Within transition-state theory on optB88-vdW//r2SCAN+rVV10 (no better than guessing on published processes), the initial uptake of tetrakis(dimethylamido)molybdenum after the inhibitor aniline (100 Pa; a full layer wherever it stays) on clean Mo(110) vs. amorphous SiO2 with 4.1 OH/nm² (precursor at 10 Pa) (remark: r2SCAN+rVV10 missed its lab check on sticking probabilities; first steps on ideal surfaces, not a film's selectivity; one patch of a glass that a learned potential made; the slab has a lower form; this approach missed its lab check on selectivity; uptake on SiO2 may be too high) is found to have a log10 of the uptake rate on Mo(110) over that on SiO2 (150 °C) of -18.3, a log10 of the uptake rate on Mo(110) over that on SiO2 (250 °C) of -16.6 and a log10 of the uptake rate on Mo(110) over that on SiO2 (350 °C) of -15.4.